Simulation summary

| compound | space group | case | functional | remark | result |
|---|---|---|---|---|---|
| monoclinic I2Br | #5 | uniaxially strained by +1% along [100] | GW (G0W0 from HSE06) | doubtful: the step to a band edge, which was taken from another method's bands, may not hold here | computed smallest direct gap 3.199 eV |
| monoclinic Ni7Ru3 | #12 | - | DFT-PBEsol | - | lowest optical phonon at the zone centre (negative if imaginary) 112.5 cm⁻¹ |
| rhombohedral Zn2CdS2Se | #160 | - | PET-OMAD-S (machine-learned potential) | - | shear modulus (Hill average) 25.15 GPa; Young's modulus (Hill average) 66.76 GPa; elastic constant C11 96.21 GPa; elastic constant C12 48.10 GPa; elastic constant C13 41.39 GPa; elastic constant C33 128.3 GPa |
| trigonal ordered Ga0.625Al0.375Te0.125Se0.875 | #156 | under 1.5 GPa | rev-vdW-DF2 | - | mean electron mass 0.41 electron masses |
| Ni5GaP | P4/mmm | -2% biaxial strain in the (100) plane | DFT-PBEsol | - | density of states within about 0.2 eV of the Fermi level 0.186 states/eV per atom; energy relative to the unstrained cell 9.926 meV/atom; mean in-plane stress, positive in tension -7.104 GPa |
| rutile VO2 | P42/mnm | -1.5% uniaxial strain along [110] | DFT-r2SCAN | - | density of states within about 0.2 eV of the Fermi level 0.459 states/eV per atom; spin polarisation near the Fermi level 100 %; largest spin moment on one atom 1.131 μB; energy relative to the unstrained cell 3.610 meV/atom; uniaxial stress, positive in tension -7.549 GPa |
| NaScAg2Cl6 | R3 | at 1.5 GPa | DFT-r2SCAN | - | volume 22.9 Å³ per atom |
| triclinic ordered Sr0.5Ca0.5Sn0.5Ge0.5Se2 | #2 | - | PET-OMAD-S (machine-learned potential) | - | shear modulus (Hill average) 25.63 GPa; Young's modulus (Hill average) 63.09 GPa; highest zone-centre vibration of the computed cell 197.4 cm⁻¹; energy relative to the P2/m order -15.22 meV/atom; Poisson's ratio (Hill average) 0.231; longitudinal speed of sound in a polycrystal 3.829 km/s |
| orthorhombic Zn2CuBa | #63 | uniaxially strained by -0.75% along [100] | DFT-PBEsol | - | density of states within about 0.2 eV of the Fermi level 0.487 states/eV per atom; energy relative to the unstrained cell 0.200 meV/atom; uniaxial stress, positive in tension -0.444 GPa |
| BaLuMn2O6 | P4/mmm | - | DFT-r2SCAN | - | reflectance at 589 nm 15.50 %; refractive index at 589 nm 1.622; extinction coefficient at 589 nm 0.896; refractive index at 193 nm 2.203; extinction coefficient at 193 nm 0.673 |
| orthorhombic In2GeS | #31 | under 6 GPa | PET-OMat-S+D3(BJ) (machine-learned potential) | - | volume 20.5 Å³ per atom |
| rhombohedral Co3Mo2 | #166 | - | DFT-r2SCAN | - | density of states within about 0.2 eV of the Fermi level 0.813 states/eV per atom; spin polarisation near the Fermi level -20.87 %; largest spin moment on one atom 1.853 μB |
| rhombohedral Sn2MgPb2Te5 | #166 | - | TPSS | - | hole mass (harmonic mean over directions) 0.128 m_e |
| tetragonal Cu3Ba2Se2Te2 | #139 | lattice fixed to that of Ba2Ag3Se2Te2 | DFT-PBEsol | - | density of states within about 0.2 eV of the Fermi level 0.272 states/eV per atom |
| Mg3RuPd2Si3 | P-62m | - | DFT-r2SCAN | - | volume 15.2 Å³ per atom |
| tetragonal Pt7Mn | #139 | uniaxially strained by +2.25% along [001] | DFT-PBEsol | - | net moment 0.00 μB per atom |